First-principles data

## La₂SnO₅ (space group Pbam)
PBEsol+D3 results
computed Eg: 1.90 eV

## MgZnSe2 (space group Cm), Ni substituting for Zn (site 1 of 2), under +0.8% of biaxial strain in the (10-10) plane ({211} on the underlying cubic axes), 1 in 8
DFT-HSE06 results
computed E_LUMO − E_HOMO: 1.959 eV
cell spin magnetic moment: 2 μB
largest local magnetic moment (spin contribution): 1.617 μB